With rev-vdW-DF2, we obtain for SiCl2CH3 adsorbed on Si-terminated MnP-type RhSi(011) (axes b < a < c) (remark: some starts fell apart, so it may be short-lived) a shortest bond from adsorbate Si to surface Rh of 2.29 Å, a shortest bond from adsorbate Cl to surface Si of 2.31 Å, a C-H bond length within the adsorbate of 1.10 Å, a C-Si bond length within the adsorbate of 1.87 Å and a longest Si-Cl bond length within the adsorbate of 2.40 Å.
Calculations on SiH$_{3}$ on acac-precovered Rh(111) (1.9 acac/nm²) (1.57 nm² cell, acac: acetylacetonate) with rev-vdW-DF2 (remark: an adsorbed state may be short-lived) yield a shortest bond from adsorbate Si to surface Rh of 2.27 Å, a shortest bond from adsorbate H to surface Rh of 1.63 Å and a longest Si-H bond length within the adsorbate of 1.90 Å.